According to DFT-r2SCAN, an O vacancy with added 2 Cl near the interface of SiO2 on Si(001) (model 2) (0.8 Å from interface 1 on the Si side) (remark: one site in one model; shallow levels aren't counted; includes a wider rearrangement of the stack) has a charge state stable for all Fermi levels in the Si band gap of 0.00 e.

According to DFT-r2SCAN, an O vacancy near the interface of a Hf<sub>0.5</sub>Zr<sub>0.5</sub>O<sub>2</sub> and SiO<sub>2</sub> bilayer on Si(001), Hf<sub>0.5</sub>Zr<sub>0.5</sub>O<sub>2</sub> outermost (lower Si(001) face, interface 4 with a-SiO<sub>2</sub>, site 2.6 Å into the SiO<sub>2</sub>, bonded to 2 Si) (remark: one site in one model; shallow levels aren't counted; includes a wider rearrangement of the stack) has a charge state stable for all Fermi levels in the Si band gap of 0.00 e.

At the DFT-HSE06 level, an O vacancy with added H and F near the interface of Si4O5N2 on Si(001) (0.3 Å into the a-Si<sub>4</sub>O<sub>5</sub>N<sub>2</sub> from interface 1) (remark: one site in one model; shallow levels aren't counted; its depth differs with its charge) shows a charge state stable for all Fermi levels in the Si band gap of 0.00 e.

At the TASK level, a Si vacancy near the HfSiO<sub>4</sub>/Si(001) interface (3.1 Å into the silicon beneath its HfSiO<sub>4</sub>-covered top (001) surface (interface 1), position bonded to 4 Si) (remark: one site in one model; shallow levels aren't counted; includes a wider rearrangement of the stack; the defect moves or rebonds away from this site) shows a charge state stable for all Fermi levels in the Si band gap of 0.00 e.

According to DFT-r2SCAN, an O vacancy near the interface of an Al<sub>2</sub>O<sub>3</sub> and SiO<sub>2</sub> bilayer on Si(001), Al<sub>2</sub>O<sub>3</sub> outermost (lower Si(001) face, interface 4 with a-SiO<sub>2</sub>, site 0.0 Å into the SiO<sub>2</sub>, bonded to 2 Si) (remark: one site in one model; shallow levels aren't counted) has a charge state stable for all Fermi levels in the Si band gap of 0.00 e.